Computed values

| formula | functional | remark | hopping rate per path in the easiest direction at 25 °C [s⁻¹] | hopping rate per path in the easiest direction at 100 °C [s⁻¹] | hopping rate per path in the easiest direction at 250 °C [s⁻¹] |
|---|---|---|---|---|---|
| a single In adatom on bare InP(110) | transition-state theory on rev-vdW-DF2 with r2SCAN+rVV10's prefactor | the same calculation in r2SCAN+rVV10 missed its lab check on barriers | 1.9e+09 | 7.1e+09 | 3.2e+10 |